Simulation summary

Calculations on the (1 1 0) face of F6 Ge1 Sr1 [Fm-3m] (5.9 Å film) with r2SCAN yield a surface energy of 0.52 J/m2. With PET-OMat-S (machine-learned potential), we obtain for Eu at the K position in Cl2 K1 Tl1 [R3m] (1 in 7) a substitution energy of -0.51 eV. Calculations on the (100) surface of NbWMo3 [I4mm] (9.5 Å film) with r2SCAN yield a density of states within about 0.2 eV of the Fermi level of 0.888 states/eV per atom. Calculations on the (001) surface of Mo3Al2C [P4132] (6.8 Å film) with r2SCAN+SOC yield a density of states within about 0.2 eV of the Fermi level of 0.630 states/eV per atom. Calculations on Ag1 In1 Pd1 Rh1 [F-43m] with MACE-MPA-0 (machine-learned potential) (remark: without LO-TO splitting) yield a top optical phonon of 159 cm-1. With r2SCAN, we obtain for the (0 0 1) face of Ag1 Zn4 [Immm] (20.4 Å film) a surface energy of 1.26 J/m2. With SOGGA, we obtain for Bi at the Se position in B4 MgSe (1 in 36) a net spin moment of the cell of 1.004 μB and a largest spin moment on one atom of 0.311 μB. Calculations on neutral antisite Sc on the Al sublattice in Al1 Mg1 O4 Sc1 [Imma] (28-atom cell, from the pure elements) with HSE06 (remark: doubtful: it includes the strain energy of another functional's geometry) yield a defect formation energy of -1.14 eV. Calculations on the (1 1 0) face of Ba2 Ir1 O6 [Fm-3m] (5.7 Å film) with r2SCAN yield a work function of 5.21 eV. With r2SCAN, we obtain for a (110) film of WTiO4 (about 7 Å thick ({100} on the underlying tetragonal axes)) a density of states within about 0.2 eV of the Fermi level of 0.309 states/eV per atom. With PBEsol+DMFT, we obtain for Ag5 Co4 Cu3 [P3m1] a largest lasting moment of a d shell in the paramagnet of 1.386 μB and a largest instantaneous moment of a d shell of 1.790 μB. With PBEsol, we obtain for the (1 1 1) face of In2 N1 Zr6 [Fm-3m] (5.1 Å film) a surface energy of 1.70 J/m2. Calculations on ordered PtS0.25SeTe0.75 [Pm] with r2SCAN yield a calculated band gap of 0.00 eV. With HLE17, we obtain for neutral antisite Ru on the Ba sublattice (9-fold site) in hexagonal perovskite Ba3LaRu2O9 (30-atom cell) a net spin moment of the cell of 7.968 μB and a largest spin moment on one atom of 1.877 μB. Calculations on Ge substituting for Al in PtCu2Al [I-4m2] (1 in 8) with r2SCAN yield a substitution energy of 1.39 eV. With PET-OMat-S (machine-learned potential), we obtain for Ag1 Al2 Cu1 Pt1 Rh1 Ti2 [I-4] a bulk modulus of 153 GPa. With SevenNet-l3i5 (machine-learned potential), we obtain for MoW3S6 [Pm] a volume of 16.6 Å³/atom. Calculations on Se at the Cl position (site 2 of 2) in Br2 Cl1 In1 [P1] (1 in 8) with B1WC yield a calculated gap between filled and empty levels of 1.817 eV, a net spin moment of the cell of 1 μB and a largest spin moment on one atom of 0.546 μB. Calculations on neutral C at an interstitial site in Mo1 Si4 Ti3 [Pmmm] (32-atom cell, from the pure elements) with optPBE-vdW (remark: doubtful: it includes the strain energy of another functional's geometry) yield a defect formation energy of 0.71 eV. Calculations on B2 Pt3 [R-3c] with r2SCAN yield a lattice constant a of 5.910 Å, a lattice constant c of 12.18 Å, a density of 16.41 g/cm³, a mean distance to the nearest neighbour of 2.160 Å and a shortest distance between two atoms of 2.160 Å. With r2SCAN, we obtain for Pb substituting for Sn in La2YSn [P4/mmm] (25% Pb) a density of states within about 0.4 eV of the Fermi level of 1.165 states/eV per atom. With PBEsol, we obtain for the (1 1 0) face of ordered Hf0.5Zr0.5Si [P4/mmm] (13.3 Å film) a work function of 4.54 eV. With EAM (force field), we obtain for the (0 1 0) face of Cu6 Ni1 Pt1 [C2/m] (3.6 Å film) a surface energy of 1.91 J/m2. With HSE06, we obtain for the (110) surface of Ta5Mo3 [P4/mmm] (9.1 Å film) a work function of 4.76 eV.